{"compound": "CdHg3Te4", "space_group": "I-42m", "method": "SevenNet-0 (machine-learned potential)", "isotropic shear modulus μ (Hill approximation) [GPa]": 9.28, "polycrystalline Young's modulus (Hill) [GPa]": 25.47, "elastic stiffness c11 [GPa]": 40.52, "elastic stiffness c12 [GPa]": 29.85, "elastic stiffness c13 [GPa]": 29.82, "elastic stiffness c33 [GPa]": 40.55}
{"compound": "Ni2PbGa2", "space_group": "P63/mmc", "method": "GGA-PBEsol", "remark": "doubtful", "isotropic shear modulus μ (Hill approximation) [GPa]": 39.64, "polycrystalline Young's modulus (Hill) [GPa]": 106.1, "Poisson's ratio (Voigt–Reuss–Hill average)": 0.338, "vL (polycrystal) [km s⁻¹]": 4.144, "transverse elastic wave velocity in the polycrystal [km s⁻¹]": 2.049, "elastic Debye temperature θD [K]": 270.0}